Calculated properties

formula  symmetry  case  theory  remark  result
AuSnSb  P3m1  neutral Sn-on-Sb antisite, 27-atom cell  TM  doubtful  electronic density of states near the Fermi level (within about 0.4 eV) 0.518 states/eV per atom
Zr3RuFe2  P4/mmm  -  DFT (PBEsol)  -  bulk modulus B_0 179 GPa